DFT results

Crystal, Space group, Theory, Result
monoclinic LaGa3O3, "P21/m, no. 11", r²SCAN, density 5.02 g/cm³; energy above competing phases 157 meV/atom; cohesive energy 4.96 eV/atom
Cr2SiO4, Fddd, r²SCAN, density 4.27 g/cm³; cohesive energy 5.63 eV/atom
tetragonal Li9Ca2AlNF13, "I4mm, no. 107", r²SCAN, density 2.96 g/cm³; energy above competing phases 36 meV/atom; cohesive energy 4.73 eV/atom
tetragonal Na4RuO4, "I4/m, no. 87", r²SCAN, density 3.63 g/cm³; energy above competing phases 45 meV/atom; cohesive energy 3.89 eV/atom